First-principles data

* Ba4PtO6 in R-3c, Ba_i×, 44-atom simulation cell: GW (G0W0@r2SCAN) computed widest gap near the Fermi level 2.371 eV, computed gap between filled and empty levels 2.371 eV
* Na2MnSnSe4 in I-4, Ga_Sn, on 1 of 4 sublattice sites: DD-PBE0 computed widest gap near the Fermi level 1.256 eV, net spin moment of the cell 1 μB, largest spin moment on one atom 4.278 μB
* SrBi2TiO6 in R3: DFT-HSE06 computed widest gap near the Fermi level 3.998 eV, computed gap between filled and empty levels 3.998 eV
* ZrTi2SiO8 in Cmmm, V_Si×, 48-atom simulation cell: DFT-HSE06 (remark: doubtful: the moment doesn't fit the electron count, so bands are partly filled on this k-mesh) computed widest gap near the Fermi level 2.379 eV, computed gap between filled and empty levels 0.000 eV, net spin moment of the cell 2.246 μB, largest spin moment on one atom 0.503 μB
* YScIn2N4 in Cmmm, P_N (next to 4 In, 1 Sc and 1 Y), on 1 of 16 sublattice sites: DFT-HSE06 computed widest gap near the Fermi level 0.463 eV, computed gap between filled and empty levels 0.463 eV
* germanium (Ge) in P4_32_12, Mg_Ge (site 1 of 2), on 1 of 48 sublattice sites: DFT-HSE06 computed widest gap near the Fermi level 0.238 eV, computed gap between filled and empty levels 0.000 eV
* Mg2SiO4 in Fd-3m, Ta substituting for Mg, 1 in 8: RS-DDH computed widest gap near the Fermi level 4.414 eV, computed gap between filled and empty levels 2.894 eV, net spin moment of the cell 1 μB, largest spin moment on one atom 0.706 μB; vs observed: undoped Mg2SiO4 (forsterite, Pnma): band gap 8.8 eV (298 K, approximate value)
* La2ScAlO6 in R3: DSH computed widest gap near the Fermi level 6.784 eV, computed gap between filled and empty levels 6.784 eV
* GaAl3P3As in Amm2, neutral P-on-Ga antisite, 32-atom cell: mTASK computed widest gap near the Fermi level 1.273 eV, computed gap between filled and empty levels 0.284 eV
* Sc2GaAl3N6 in P3m1, neutral N vacancy (site 6 of 6), 48-atom cell: DFT-r2SCAN computed widest gap near the Fermi level 0.884 eV, computed gap between filled and empty levels 0.000 eV
* In5Ga2P6As in P1, V_Ga× (next to 2 As and 2 P), 28-atom simulation cell: DFT-HSE06 computed widest gap near the Fermi level 0.245 eV, computed gap between filled and empty levels 0.000 eV
* BaLa2Te4 in Cmcm, Bi_Te (next to 2 Ba and 2 La), on 1 of 16 sublattice sites: DFT-HSE06 computed widest gap near the Fermi level 0.818 eV, computed gap between filled and empty levels 0.818 eV, net spin moment of the cell 1 μB, largest spin moment on one atom 0.468 μB